{"compound": "trigonal W3O12B2", "space_group": "P31m, No. 157", "method": "r2SCAN", "mean atomic volume [Å³ per atom]": 14}
{"compound": "RbCu4HgP2", "space_group": "I4/mmm", "method": "r2SCAN", "ω_max(Γ) without LO-TO splitting [cm⁻¹]": 435, "lowest optical phonon frequency [cm⁻¹]": -52}
{"compound": "orthorhombic Sr3Li2Ge3", "space_group": "Cmcm, No. 63", "method": "r2SCAN+rVV10", "total magnetic moment per atom [Bohr magnetons per atom]": 0.0}
{"compound": "LiCdBS3", "space_group": "P31", "method": "r2SCAN", "calculated band gap E_g [eV]": 3.2}
{"compound": "monoclinic Cd2PCl2", "space_group": "P21/c, No. 14", "method": "r2SCAN+rVV10", "mass density [g cm⁻³]": 4.61, "E_compound − E_competing phases [meV atom⁻¹]": 18, "cohesive energy of the solid [eV per atom]": 2.68}
{"compound": "monoclinic La5B2N6", "space_group": "C2/m, No. 12", "method": "r2SCAN+rVV10", "mass density [g cm⁻³]": 6.62, "E_compound − E_competing phases [meV atom⁻¹]": -9, "cohesive energy of the solid [eV per atom]": 6.41, "D(E_F) [per eV per atom]": 0.09, "experimental value": "La5B2N6 (monoclinic): density = 6.55 g/cm³ (X-ray density)"}
{"compound": "orthorhombic TiK2O2F2", "space_group": "Fmm2, No. 42", "method": "HSE06", "calculated smallest direct gap [eV]": 4.60}
{"compound": "BaSr3PbO6", "space_group": "R-3c", "method": "a learned potential, which relaxed it where DFT didn't", "volume of the structure optimised with an ML potential alone [Å³ per atom]": 16.26, "formation energy of the structure optimised solely with a machine-learnt potential [eV per atom]": -2.491, "ΔE_hull from MLFF-only structural relaxation [meV atom⁻¹]": 93}